| compound | symmetry | functional | remark | result |
|---|---|---|---|---|
| LaTc₃O₁₂ | R3c | r2SCAN | - | energy of formation -1.86 eV/atom |
| Cs2Hg3Br8 | C2/m | r2SCAN+rVV10 shifted to the HSE06 gap | - | refractive index at long wavelengths 1.85; electronic permittivity 3.42; refractive index at 589 nm 1.91; birefringence at long wavelengths 0.198; birefringence at 589 nm 0.223; Abbe number 18 |
| CeFe₂Ge₂ | I4/mmm | r2SCAN | metallic, and in good metals electrons carry most of the heat | bulk over shear modulus 1.91; longitudinal sound speed 4.86 km/s; transverse sound speed 2.70 km/s; mean sound speed 3.00 km/s; Debye temperature 344 K; minimum lattice thermal conductivity 0.84 W/(m K) |
| Sc₆C₂AsS₃ | C2/m | r2SCAN | - | field gradient Vzz (C) -0.41 ×10²¹ V/m²; field gradient's asymmetry (C) 0.26; field gradient Vzz (As) 0.68 ×10²¹ V/m²; field gradient's asymmetry (As) 0.17; quadrupole coupling size (As) 5.11 MHz; highest NQR line (As) 2.57 MHz |